Formula; Space group; Case; Theory; Remark; Result
BiMg2O2(PO4); Pnma; Pb on Bi's site; DFT-HSE06; -; "(+1/0) thermodynamic transition level above the valence band edge 0.91 eV; (+1/0) thermodynamic transition level below the conduction band edge 4.17 eV; (0/−1) thermodynamic transition level above the valence band edge 1.45 eV; (0/−1) thermodynamic transition level below the conduction band edge 3.63 eV"
cubic Au3Bi4Y3; I-43d; -; r²SCAN+rVV10 with HSE06 band edges; -; "Fermi-level limit for hole doping measured upward from the top of the valence band -0.19 eV; n-type doping limit (E_CBM − EF) -0.19 eV"
Sr2MgBiSb; Cmc21; Sb vacancy, in the growth that favours it most; r²SCAN+rVV10 with HSE06 band edges; -; "formation energy in the +3 charge state with the Fermi level at the valence band maximum 0.80 eV; formation energy in the +2 charge state with the Fermi level at the valence band maximum 0.54 eV; formation energy in the +1 charge state with the Fermi level at the valence band maximum 0.86 eV; formation energy in the 0 charge state with the Fermi level at the valence band maximum 1.94 eV; formation energy in the -1 charge state with the Fermi level at the valence band maximum 3.41 eV"
Ca4GaNbO8; P21/c; (10-1) surface, ending in NbO2 over Ca, from the bulk band edges; DFT-HSE06; -; ionization potential (IP) 7.12 eV
CsNO2; P3121; Ba on Cs's site; r²SCAN with HSE06 band edges; further charges may be stable; "number of unpaired electrons in the +1 charge state 0.00; number of unpaired electrons in the 0 charge state 1"
rhombohedral perovskite lanthanum aluminate; -; calcium–calcium complex (CaLa–CaLa); DFT-r2SCAN; -; pair binding energy (positive if bound) for (Ca_La–Ca_La)′′ formed from Ca_La′ + Ca_La′ -0.16 eV
monoclinic CaLiMgN3Si(110) slab; C2/m; N-terminated, with LiCa beneath, from the bulk band edges; DFT-r2SCAN; -; ionization potential (IP) 3.75 eV
tetragonal Au2Si2Th(103) slab; I4/mmm; Au-terminated, with Si beneath; DFT-r2SCAN; -; direction-averaged surface stress (tensile positive) 2.0 N/m
tetragonal BaF4Pd(100) slab; I4/mcm; terminated by 2 F, with BaPd beneath; DFT-r2SCAN; -; surface energy per unit area 0.43 J m-2
Cu2HgSiTe3S; Cm; Al on Si's site, in the growth that favours it most; r²SCAN+rVV10 with HSE06 band edges; -; formation energy with the Fermi level at midgap 0.53 eV
hexagonal DyNiP(0001) slab; P6_3/mmc; terminated by half a layer of Dy, with Ni beneath; DFT-r2SCAN; -; direction-averaged surface stress (tensile positive) -0.1 N/m
trigonal O6SnSrTe; P312; missing strontium atom (VSr), growth conditions most conducive to defect formation; r²SCAN with HSE06 band edges; -; formation energy with the Fermi level at midgap 4.27 eV
orthorhombic lead zirconate(010) slab; -; terminated by 2 O, with O beneath, from the bulk band edges; DFT-r2SCAN; -; ionization potential (IP) 5.46 eV
L12-ordered AgCu3; -; isolated Mn solute atom; DFT-r2SCAN; "it replaces Ag; with a chemical potential of 0.0 eV for the replaced atom"; solution energy relative to the elemental solute -0.35 eV
cubic Ba2MgO6Te(111) slab; Fm-3m; terminated by half a layer of Mg, with BaO3 beneath, from the bulk band edges; DFT-HSE06; -; ionization potential (IP) 5.06 eV
gugiaite (BeCa2O7Si2); -; (110)-oriented surface, Ca-terminated, with 2 O beneath, from the bulk band edges; DFT-HSE06; -; ionization potential (IP) 6.85 eV
Pt3Al; Pm-3m; (110) surface, ending in half a plane of PtAl over 2 Pt; DFT-r2SCAN; -; "change in distance of the outermost Al atoms from the slab midplane on relaxation -0.34 Å; change in distance of the outermost Pt atoms from the slab midplane on relaxation -0.50 Å"
tetragonal As4In2MgSn(101) slab; I-42m; terminated by half a layer of Mg, with As beneath, from the bulk band edges; DFT-HSE06; -; E_vac − E_CBM 4.22 eV
MnAl0.25Ir0.75; P4/mmm; configurationally random alloy; DFT-r2SCAN; -; "energy of mixing -70.0 meV/atom; regular-solution coefficient of the mixing energy -0.747 eV per shared site; net spin magnetic moment per atom 0.00 Bohr magnetons per atom; density 12.39 g/cc; relative volume deviation from Vegard's law 1.1 %"
ferroelectric tin thiohypodiphosphate(011) slab; -; terminated by half a layer of Sn, with S beneath, from the bulk band edges; DFT-r2SCAN; -; E_vac − E_CBM 3.14 eV
Zr3Ru4Sb; R-3m; (01-12) surface, ending in 2 Ru over 2 Zr; DFT-r2SCAN; -; vacuum work function 3.93 eV
orthorhombic ordered Sn0.5Ge0.5O2; Cmmm; interstitial hydrogen (H_i), growth conditions most conducive to defect formation; r²SCAN with HSE06 band edges; -; "formation energy in the +1 charge state with the Fermi level at the valence band maximum -1.83 eV; formation energy in the 0 charge state with the Fermi level at the valence band maximum 1.12 eV"
Ga4SbAs3; P-43m; (110) surface, ending in Ga2SbAs over Ga2As2 and, on the other side, ending in Ga2As2 over Ga2SbAs; r²SCAN+rVV10; -; "mean specific surface energy 0.77 J m-2; directionally averaged mean tensile surface stress f 0.6 N/m"
Zn0.75Mg0.25V2O4; I4_1/a; configurationally random alloy; r²SCAN+U; -; mean magnitude of ms(V) inside atomic spheres 1.50 μ_B